DFT results

compound & symmetry & method & result \\
\hline
K$_{3}$GaSb$_{2}$ & Ibam & r²SCAN+rVV10 & computed least direct gap 1.12 eV; computed band gap with spin-orbit coupling 0.87 eV \\
C10H15ClCuN2O2S & P-1 & HSE06 & computed least direct gap 3.25 eV \\